Computed values

DFT-PBE gives P at the C position (P_C) (site 4 of 4) in ordered Si3.5Ge1.5C2 (No. 160) (doped with 25% phosphorus) a density of states within about 0.4 eV of the Fermi level of 0.273 states/eV per atom.

DFT-PBEsol predicts that Sb at the Ge position (Sb_Ge) in Ca2SnGe2 (No. 127) (doped with 25% antimony) has a density of states within about 0.4 eV of the Fermi level of 0.348 states/eV per atom.

r2SCAN+SOC gives Cd at the Zn position (Cd_Zn) in NiZnAl4 (No. 97) (1 out of 4) a density of states within about 0.4 eV of the Fermi level of 0.360 states/eV per atom.

rev-vdW-DF2 gives Nb2CN (No. 123) a density of states within about 0.4 eV of the Fermi level of 0.428 states/eV per atom.

r2SCAN+SOC predicts that a neutral missing Mo atom (v_Mo) (site 1 of 2) in TaW2Mo2N5 (No. 156) (40 atoms/cell) has a density of states within about 0.4 eV of the Fermi level of 0.418 states/eV per atom.

DFT-r2SCAN gives Ge at the P position (Ge_P) in Al2NP (No. 166) (1 out of 7) a density of states within about 0.4 eV of the Fermi level of 0.177 states/eV per atom.

DFT-PBE gives Ta at the W position (Ta_W) in WGe2 (No. 139) (doped with 11.1% tantalum) a density of states within about 0.4 eV of the Fermi level of 0.306 states/eV per atom.

RPBE gives a neutral Ga interstitial (Ga_i) in CuPt-ordered GaAs0.5Sb0.5 (No. 160) (28 atoms/cell) (remark: doubtful) a density of states within about 0.4 eV of the Fermi level of 0.119 states/eV per atom.